Simulation summary

According to B2GP-PLYP-D3(BJ)//ωB97X-D3(BJ), the gas-phase dissociative ionization e⁻ + NbF5(PMe3) → NbF5 + PMe3⁺ + 2 e⁻ (remark: not checked against measurements) has a thermochemical threshold energy at 0 K of 8.94 eV. At the r2SCAN-D4//ωB97X-D3(BJ) level, the gas-phase dissociative electron attachment e⁻ + SbMe2(OSiMe3) → SbMe2⁻ + OSiMe3 (remark: not checked against measurements) shows a thermochemical threshold energy at 0 K of 2.76 eV. According to PBE0-D3(BJ)//ωB97X-D3(BJ), the gas-phase ion-pair formation e⁻ + La(NH2)(OEt)2 → La(NH2)(OEt)⁺ + OEt⁻ + e⁻ (remark: not checked against measurements) has a thermochemical threshold energy at 0 K of 7.75 eV. According to r2SCAN-D4//ωB97X-D3(BJ), the gas-phase dissociative ionization e⁻ + Mg(EtCp)F → Mg(EtCp)⁺ + F + 2 e⁻ (remark: not checked against measurements) has a thermochemical threshold energy at 0 K of 12.44 eV. According to B2GP-PLYP-D3(BJ)//ωB97X-D3(BJ), the gas-phase dissociative ionization e⁻ + MgCp(OtBu) → MgCp + OtBu⁺ (rearranged) + 2 e⁻ (remark: not checked against measurements) has a thermochemical threshold energy at 0 K of 10.03 eV. At the r2SCAN-D4//ωB97X-D3(BJ) level, the gas-phase dissociative ionization e⁻ + CrCpF → CrF + Cp⁺ + 2 e⁻ (remark: not checked against measurements) shows a thermochemical threshold energy at 0 K of 11.18 eV. At the PBE0-D3(BJ)//ωB97X-D3(BJ) level, the gas-phase dissociative electron attachment e⁻ + Hf(NiPr2)(OMe)3 → Hf(OMe)3 + NiPr2⁻ (remark: not checked against measurements) shows a thermochemical threshold energy at 0 K of 3.18 eV. At the PBE0-D3(BJ)//ωB97X-D3(BJ) level, the gas-phase dissociative electron attachment e⁻ + Ge(hmds)(OH) → Ge(OH)⁻ + hmds (hmds: bis(trimethylsilyl)amido) (remark: not checked against measurements) shows a thermochemical threshold energy at 0 K of 3.14 eV.